reaction Mo(CH2CHCH2)Cp(CO)2* → Mo(cyclo[CCHCHCHCH])(CH2CHCH2)(CO)2* + H* on Mo(321) precovered with 6.6 CO per nm², in-plane cell area 1.67 nm²; r²SCAN+rVV10//rev-vdW-DF2 (remark: the same calculation in rev-vdW-DF2 missed its lab check on clean surfaces' barriers; the barrier may be far too high, as the path may not begin at the reactant's lowest pose; the barrier may be too low, as DFT didn't follow the whole path; any barrier to entering the layer is left out); E$_{a}$,app (from the gas-phase reactant) -2.29 eV
RuCl₂(CO)₃* dissociation into RuCl(CO)₃* and Cl* on Al-terminated RuAl(100) with 13.0 preadsorbed H atoms per nm², 1.07 nm² surface supercell; RPBE//rev-vdW-DF2 (remark: the layer rearranges into a higher form than its reference, and a lower one may exist; any barrier to entering the layer is left out); E$_{a}$,app (from the gas-phase reactant) -2.78 eV